Simulation summary

We ran SCAN on rhombohedral Ti4MoCN4 (space group R3m) and found that its density of electronic states g(E) within roughly 0.2 eV on either side of the Fermi level is 0.405 states/eV per atom.
We ran rev-vdW-DF2 on 1T-NbSe2 (space group P-3m1) ((0001) biaxial strain, ε∥ = -3%, ε⊥ = 0) and found that its density of electronic states g(E) within roughly 0.2 eV on either side of the Fermi level is 0.537 states/eV per atom, its Fermi-surface average of vF is 5.355 10⁵ m/s, its total energy per atom referenced to zero strain is 21.20 meV per atom and its mean in-plane stress (negative in compression) is -5.700 GPa.
When orthorhombic W2Ti2Si3Ge (space group Pmm2) is calculated with DFT-PBE, the density of electronic states g(E) within roughly 0.2 eV on either side of the Fermi level is 0.404 states/eV per atom.
When hexagonal HgLi5 (space group P-6m2) is calculated with r2SCAN+D4, the density of electronic states g(E) within roughly 0.2 eV on either side of the Fermi level is 0.418 states/eV per atom.
We ran LAK on Ag3Au3Sn2 (space group R3m) and found that its density of electronic states g(E) within roughly 0.2 eV on either side of the Fermi level is 0.245 states/eV per atom.
We ran PW91 on hexagonal ZrWN2 (space group P-6m2) and found that its density of electronic states g(E) within roughly 0.2 eV on either side of the Fermi level is 0.226 states/eV per atom and its Fermi-surface average of vF is 2.855 10⁵ m/s.
We ran vdW-DF2 on hexagonal Cr2SbP2 (space group P63/mmc) and found that its density of electronic states g(E) within roughly 0.2 eV on either side of the Fermi level is 1.031 states/eV per atom.
We ran DFT-PBE on monoclinic ordered PdGe0.25Si0.75 (space group Pm) and found that its density of electronic states g(E) within roughly 0.2 eV on either side of the Fermi level is 0.256 states/eV per atom.
When cubic RuCo (space group Pm-3m) is calculated with PW91, the density of electronic states g(E) within roughly 0.2 eV on either side of the Fermi level is 1.628 states/eV per atom, the Fermi-surface average of vF is 3.296 10⁵ m/s, the spin polarization near EF is -50.15 % and the maximum spin magnetic moment on a single atom is 1.331 μB.
We ran DFT (LDA) on CuAlSe2 (space group Amm2) and found that its density of electronic states g(E) within roughly 0.2 eV on either side of the Fermi level is 0.199 states/eV per atom and its Fermi-surface average of vF is 8.487 10⁵ m/s.
When L12 TaCo3 (space group Pm-3m) is calculated with DFT-r2SCAN, the density of electronic states g(E) within roughly 0.2 eV on either side of the Fermi level is 0.706 states/eV per atom and the Fermi-surface average of vF is 3.024 10⁵ m/s.
We ran DFT-PBE on tetragonal CuGe2 (space group I4/mcm) (relaxed from I4/mcm) and found that its density of electronic states g(E) within roughly 0.2 eV on either side of the Fermi level is 0.370 states/eV per atom.